the reactant complex of the gas-phase oxidative addition Rh(Me-amd)(CO)2 + N2H4 → Rh(Me-amd)(NH2)2(CO)2, singlet; Me-amd: N,N'-dimethylacetamidinate by ωB97X-D3(BJ) -> scissile N–N bond distance 1.44 Å, Mayer BO for the N-N bond that undergoes cleavage 1.08, Rh–N bond length (shorter bond formed by the reaction) 2.12 Å, rhodium–nitrogen Mayer bond order for the shorter bond formed during the reaction 0.45, Rh–N bond length (longer bond formed by the reaction) 3.01 Å, Mayer bond order of the longer Rh-N bond formed in the reaction 0.03
zinc oxide (ZnO), In–H complex (In_Zn–H_i), overall spin moment 1 μB when the defect charge is +1, 0 μB when it is 0, metastable arrangement when it is +1 by HSE06 (remark: one charge is never the lowest (negative U); the pair isn't bound at some charges; such energies were too low in their lab check) -> classical (Franck-Condon) emission energy for radiative electron capture at charge +1 0.22 eV, vertical excitation energy from the defect level to the CBM, initial charge state 0 2.12 eV, vertical emission energy for radiative capture of a hole by the defect in charge state 0 0.42 eV, vertical photoionization energy for hole emission from charge state +1 2.32 eV
rutile SnO2 [P42/mnm], P on O's site, net spin 0 μB at charge +7 and 1 μB at charge +6, in a metastable form at charge +6 by DD-r2SCAN (remark: it has rearranged away from the named sites; one charge is never the lowest (negative U); an unsure charge correction; such values missed their lab check) -> reorganisation energy λ for q = +7, starting at the q = +6 equilibrium geometry 1.06 eV, SHR in charge state +7, from the geometry of charge state +6 38, effective vibrational energy ħΩ of the charge +7 state along the +7/+6 configuration coordinate 22 meV, effective vibrational energy ħΩ of the charge +6 state along the +7/+6 configuration coordinate 20 meV, 0 K emission peak width (FWHM) for capture of a VBM hole by the +6 charge state 0.48 eV
cubic diamond (carbon), B–Sn complex (B_C–Sn_C), most stable geometry for each charge state by HSE06 -> transition level ε(+1/0) measured from the VBM 1.28 eV, pressure coefficient of the (+1/0) transition level relative to the valence band maximum 5 meV/GPa, d(EC − ET)/dp, +1/0 level 0 meV/GPa
gas-phase proton-transfer reaction Mo(OH)2Cl2 + H2O → Mo(OH)3Cl + HCl by PBE0-D3(BJ)//ωB97X-D3(BJ) (remark: the same calculation in ωB97M-V missed its lab check on activation energies; the saddle lies below the separated products) -> enthalpic barrier at 298 K from infinitely separated reactants along the triplet reaction path -12.6 kJ mol⁻¹
gaseous Ni(dmap), name: (1-dimethylamino-2-propoxo)nickel by G0W0@ωB97X-D3(BJ)//ωB97X-D3(BJ) (remark: not checked against measurements) -> ionisation energy of occupied level 19, counted from the highest, degenerate levels grouped 13.2 eV, ionisation energy of occupied level 20, counted from the highest, degenerate levels grouped 13.8 eV, ionisation energy of occupied level 21, counted from the highest, degenerate levels grouped 14.2 eV, ionisation energy of occupied level 22, counted from the highest, degenerate levels grouped 14.6 eV, ionisation energy of occupied level 23, counted from the highest, degenerate levels grouped 15.1 eV, ionisation energy of occupied level 24, counted from the highest, degenerate levels grouped 16.1 eV
monoclinic hafnium oxide [P21/c], La–H complex (La_Hf–H_i), charge -2, C1 symmetry, local vibrational mode: the 3rd highest of 3 by r²SCAN -> ¹⁶O → ¹⁸O isotope shift of the harmonic frequency for an O atom 2.30 Å from the defect H atom -3.6 cm⁻¹
CFCCHC(CF2)O adsorbed on Al/Cu-terminated θ-CuAl2(101) by rev-vdW-DF2 (remark: the surface itself rearranges) -> d_min(O–Al), adsorbate O to surface Al 1.92 Å, d_min(C–Al), adsorbate C to surface Al 1.99 Å, d_min(C–Cu), adsorbate C to surface Cu 2.15 Å, adsorbate O–C bond length 1.38 Å, d_max(C-C) within the adsorbate 1.50 Å, longest C–F bond in the adsorbed species 1.45 Å
gaseous CdCl2, name: cadmium dichloride by G0W0@ωB97X-D3(BJ)//ωB97X-D3(BJ) (remark: not checked against measurements) -> ionisation energy of occupied level 8, counted from the highest, degenerate levels grouped 25.1 eV
hydroxylated α-Al2O3(0001), with 15.3 bridging OH per nm², reaction O-AlMeCl* + O3 → O-AlCl(OOOMe)* (oxidant's insertion; following O-H* + AlMe2Cl → O-AlMeCl* + CH4; the grafted Al is bonded to one O and two OH of the surface), 1.37 nm² cell by r2SCAN+rVV10 (remark: not checked against measurements; a barrierless path may exist; a higher saddle may lie on the way; one determinant describes ozone poorly; the saddle covers only a later part of the step) -> ETS − E(separated reactants) -1.64 eV
cubic BN (F-43m) containing 5.3×10²¹ cm⁻³ substitutional C on N sites (6.25% site fraction), periodically doped with neutral impurities, r2SCAN cell parameters from before doping, excluding SOC by r²SCAN (remark: not checked against measurements) -> mean energy of the C p level in the valence band above the valence band edge -1.35 eV, bottom of the C p level in the valence band (above the valence band edge) -1.55 eV, maximum energy of the C p level in the valence band, relative to the valence band maximum -1.17 eV, percentage filling of the C-p level within the valence band 100 %, share on C of the C p level in the valence band 29 %
non-crystalline In–Ga–Zn oxide with [In]:[Ga]:[Zn] = 1:4:1, O atom (neighbours Ga at 1.90 Å (which has 4 O), Ga at 1.91 Å (3 O), In at 2.08 Å (4 O); 2.65 Å from the defect) at an O vacancy holding one H (charge 0; as H on metal; the missing O was bonded to 3 Ga; nearest metals Ga at 1.8 Å, Ga at 2.1 Å, Ga at 2.3 Å, Zn at 2.8 Å and Ga at 3.1 Å) by r²SCAN (remark: a learned potential made the glass; this form is never the stable one in HSE06) -> integrated s spin density within the atom's PAW sphere 0.007 electrons, atomic p spin population (PAW sphere) 0.039 electrons
decomposition of adsorbed Mo(CH2CHCH2)4 to adsorbed Mo(CH2CHCH2)3 and CH2CHCH2 over the molybdenum (110) surface with 2.9 preadsorbed CH2CHCH2 per square nanometer, slab cell with a surface area of 1.75 nm² by rev-vdW-DF2 (remark: this method missed its lab check on clean surfaces' barriers; the layer rearranges into a higher form than its reference, and a lower one may exist; the search may have missed a lower arrangement of the layer; any barrier to entering the layer is left out; no saddle, and the path may rise further) -> barrier along the proposed path, relative to the gas-phase reactant -0.58 eV
bare RuAl(110), Cl atom (bonded to Al and 2 Ru of the surface; one of 2 alike) of reacted NbCl5 (split into Cl3Nb (on Al and Ru) and 2 × Cl (on Al and Ru)), coverage 1.00 per nm² by RPBE ΔSCF on r2SCAN+rVV10 geometries (remark: not checked against measurements; other products may be lower) -> ΔEB(Cl 2p3/2) + Φ(adsorbate-free surface), relative to the average over 5 Cl bonded to Nb in gaseous NbCl5 -2.28 eV
AlN (P63mc) with Te on 2.78% of the N sites (1.3×10²¹ cm⁻³), periodic array of neutral dopants, at the undoped r2SCAN lattice, site symmetry m, no spin-orbit coupling by HSE06 on r2SCAN geometries (remark: not checked against measurements; the valence band edge is ill-defined) -> calculated second-lowest minority-spin in-gap impurity band, mean energy above the VBM 0.81 eV, calculated lower edge of the second-lowest minority-spin impurity band in the band gap relative to the VBM 0.60 eV, calculated E_top − E_VBM of the second-lowest minority-spin impurity band in the gap 1.13 eV, occupancy of the second-lowest minority-spin band of impurity states in the forbidden gap 100 %, localization on Te of the next-to-lowest minority-spin impurity band in the gap 42 %, proportion of the second-lowest in-gap impurity band localised on the neighbours of Te (minority spin) 7.0 %
single silver adatom supported on monolayer ZrS2 in the 1T phase by transition-state theory on rev-vdW-DF2 with r2SCAN+rVV10's prefactor (remark: the same calculation in r2SCAN+rVV10 missed its lab check on barriers) -> jump rate per path along the easiest diffusion direction at 25 °C 4.2e+09 s⁻¹, jump rate per path along the easiest diffusion direction at 100 °C 1.4e+10 s⁻¹, jump rate per path along the easiest diffusion direction at 250 °C 5.8e+10 s⁻¹